Computed values

Task: estimate the DFT-HSE06 result for V_O–2H complex near the interface of a-Al2O3 on a-In3GaZn2O8 (z = 6.7 Å into amorphous In3GaZn2O8, with z = 0 at interface 2) (remark: one site in one model; the defect moves or rebonds away from this site; a lower structure may be missing; the passivant doesn't stay bonded at the defect; an unsure charge correction; not checked against measurements).
Answer: H binding energy, positive when bound, referenced to 2 separate H_i 5.3 Å into a-In3GaZn2O8, EF at the VBM of a-In3GaZn2O8 -2.02 eV, E_bind (>0 if bound) with respect to 2 separate H_i at 5.3 Å inside a-In3GaZn2O8, EF at the a-In3GaZn2O8 mid-gap -2.02 eV and interstitial-H binding energy (positive if bound) relative to 2 separate H_i 5.3 Å into amorphous In3GaZn2O8, Fermi energy at the a-In3GaZn2O8 CBM -2.02 eV